Calculated properties

crystal & case & functional & remark & result \\
\hline
rutile RuO$_{2}$ (110)/tetragonal TiAlN$_{2}$ (001) [rock salt (100)] interface & - & r2SCAN+rVV10 & - & interfacial work of separation 3.40 J/m^2; shortest interatomic distance across the interface 1.73 Å; work function of the film minus that of the substrate 2.93 eV \\
rock-salt ErAs (100)/rhombohedral RbLaSe$_{2}$ (10$\bar{1}$4) stack & - & r2SCAN+rVV10 with HSE06 band edges & this method failed a lab check: a barrier's change between two metals on one substrate; 4f levels left out & electron injection barrier 1.16 eV; hole injection barrier 1.71 eV \\
monoclinic As$_{2}$Te$_{3}$ (001)/tetragonal CuGaS$_{2}$ (110) heterointerface & - & r2SCAN+rVV10 with HSE06 band edges & - & E$_{v}$(film) - E$_{v}$(substrate) 0.56 eV; E$_{c}$(film) - E$_{c}$(substrate) -0.96 eV \\
interface of In$_{0.3125}$Al$_{0.6875}$As$_{0.6875}$P$_{0.3125}$ with GaAs on GaAs(001) & - & HSE06+SOC & - & E$_{c}$(second layer) - E$_{c}$(first layer) -0.184 eV; E$_{v}$(first layer) - E$_{v}$(second layer) -0.411 eV; calculated band gap E$_{g}$ of the first layer 1.899 eV; calculated band gap E$_{g}$ of the second layer 1.304 eV \\
ML WSSe (S side down) supported on Sb (0001) & - & r2SCAN+rVV10 with HSE06 band edges & this method failed a lab check: a barrier's change between two contacts, against spectra & electron injection barrier 0.224 eV; hole injection barrier 1.706 eV \\
cubic ScPt (110)/rhombohedral Sb$_{2}$Te$_{2}$Se (0001) interface & - & r2SCAN+rVV10 & this method failed a lab check: work of separation & interfacial work of separation 1.00 J/m^2 \\
Ru$_{2}$Si/AlAs (110) & - & r2SCAN & - & specific interfacial energy 0.73 J/m^2 \\
1T'-MoTe$_{2}$ (001)/hexagonal InGaO$_{3}$ (10$\bar{1}$2) interface & - & r2SCAN+rVV10 & this method failed a lab check: work of separation & interfacial work of separation 0.45 J/m^2 \\
Pm-3m ZrRh3(111) on C2/m Y2Si2O7(110) & - & r2SCAN+rVV10 with HSE06 band edges & this method failed a lab check: a barrier's change between two metals on one substrate & electron injection barrier 2.43 eV; hole injection barrier 4.19 eV \\
Zr (0001)/Li$_{2}$O (110) (antifluorite type) interface & - & r2SCAN+rVV10 with HSE06 band edges & - & electron injection barrier 2.43 eV \\
ML TiS$_{3}$ supported on As (01$\bar{1}$2) & - & r2SCAN+rVV10 with HSE06 band edges & this method failed a lab check: a barrier's change between two contacts, against spectra & electron injection barrier 0.296 eV; hole injection barrier 0.819 eV \\
indium replacing germanium or silicon at the interface of PtSi(110) on Si$_{0.5}$Ge$_{0.5}$(111) & 1.25×10¹⁴ cm⁻² & r2SCAN & an idealized interface; this method failed its lab check & energy of segregation to the interface from within Si$_{0.5}$Ge$_{0.5}$ -1.13 eV; energy of segregation to the interface from within PtSi -0.32 eV; solute energy within PtSi referenced to that within Si$_{0.5}$Ge$_{0.5}$ -0.81 eV \\
K/α-Ga$_{2}$O$_{3}$ (0001) & - & r2SCAN with HSE06 band edges & this method failed its lab check & electron injection barrier -0.39 eV; hole injection barrier 5.01 eV \\
kagome CoSn (0001)/tetragonal HgCdTe$_{2}$ (100) [zincblende (110)] interface & - & r2SCAN+rVV10 & - & shortest interatomic distance across the interface 2.42 Å; interface dipole 0.40 eV \\
AlB2-type YSi$_{2}$ (10$\bar{1}$1)/tetragonal WO$_{3}$ (001) stack & - & r2SCAN+rVV10 with HSE06 band edges & this method failed a lab check: a barrier's change between two metals on one substrate & electron injection barrier -0.92 eV; hole injection barrier 2.59 eV \\
cubic YB$_{6}$ (111)/trigonal HfSe$_{2}$ (0001) interface & - & r2SCAN+rVV10 & this method failed a lab check: work of separation & interfacial work of separation 0.40 J/m^2 \\